First-principles data

We ran HISS on N-decorated O vacancy near the interface of amorphous SiO₂ on amorphous InGaZnO₄ (at a depth of 3.3 Å in amorphous InGaZnO₄ from interface 1) (remark: one site in one model; shallow levels aren't counted; the passivant doesn't stay bonded at the defect; includes a wider rearrangement of the stack; a more oxidized form may be more stable) and found that its equilibrium charge state for EF = E_VBM of a-InGaZnO₄ is 5 e.

When C substituting for O, with H added, near the a-Al₂O₃/a-InGaZnO₄ interface (at a depth of 1.2 Å in amorphous InGaZnO₄ from interface 1) is calculated with HSE06 (remark: one site in one model; shallow levels aren't counted; the passivant doesn't stay bonded at the defect; includes a wider rearrangement of the stack; its depth differs with its charge), the equilibrium charge state for EF = E_VBM of a-InGaZnO₄ is 7 e and the stable charge state at the CBM of amorphous InGaZnO₄ is 5 e.

When S-decorated O vacancy near the interface of amorphous HfO₂ on amorphous InGaZnO₄ (at a depth of 0.0 Å in amorphous HfO₂ from interface 1) is calculated with HISS (remark: one site in one model; shallow levels aren't counted; the defect moves or rebonds away from this site; includes a wider rearrangement of the stack; a more oxidized form may be more stable), the equilibrium charge state for EF = E_VBM of a-InGaZnO₄ is 6 e and the stable charge state at the CBM of amorphous InGaZnO₄ is 0.00 e.